Computed values

- Ba3Ru2O9 in R-3c: r2SCAN meta-GGA single-axis rms displacement u_rms (Ba, 0 K) 0.040 Å, single-axis rms displacement u_rms (Ru, 0 K) 0.034 Å, single-axis rms displacement u_rms (O, 0 K) 0.063 Å
- FeCo3Ga2 in No. 123: r2SCAN meta-GGA single-axis rms displacement u_rms (Fe, 0 K) 0.038 Å, single-axis rms displacement u_rms (Co, 0 K) 0.039 Å, single-axis rms displacement u_rms (Ga, 0 K) 0.038 Å
- La5Y3O12 in I212121: r2SCAN meta-GGA single-axis rms displacement u_rms (La, 0 K) 0.032 Å, single-axis rms displacement u_rms (Y, 0 K) 0.035 Å, single-axis rms displacement u_rms (O, 0 K) 0.058 Å
- CuAl2O4 in No. 141: r2SCAN meta-GGA single-axis rms displacement u_rms (Cu, 0 K) 0.046 Å, single-axis rms displacement u_rms (Al, 0 K) 0.043 Å, single-axis rms displacement u_rms (O, 0 K) 0.049 Å